Computed values

When Ruddlesden-Popper Ba₂PbO₄ is calculated with GGA-PBEsol (remark: doubtful: it includes the strain energy of another functional's geometry), the formation enthalpy is -2.07 eV per atom.